First-principles data

Calculations on Ti2V2Ru [R-3m] with DFT (PBEsol) yield an elastic stiffness constant C33 of 287.5 GPa, an elastic stiffness constant C44 of 47.73 GPa, a Poisson's ratio from the Hill-averaged bulk and shear moduli of 0.364, a polycrystalline longitudinal sound velocity of 5.973 km s⁻¹, a transverse wave speed cT in a polycrystalline solid of 2.758 km s⁻¹ and a θD from elastic constants of 383.4 K.

Calculations on Pd7Tl [I4/mmm] with hybrid DFT (HSE06) yield a calculated Eg of 0.0 eV.

With r2SCAN+SOC, we obtain for SnGe2C [R3m] (+2% biaxial strain in the (0001) plane, other dimensions held) a near-Fermi-level density of states (DOS, window half-width ≈ 0.2 eV) of 0.049 states/eV per atom.

Calculations on Ba2CaZn3O3S3 [R3, rhombohedral] (-4.5% biaxial strain in (0001), no Poisson relaxation) with DFT (PBEsol) yield a softest optical mode frequency at q = 0 (negative if unstable) of 64.17 1/cm, a mean high-frequency relative permittivity of 5.270, a directionally averaged long-wavelength refractive index of 2.296 and an extraordinary minus ordinary refractive index of -0.207.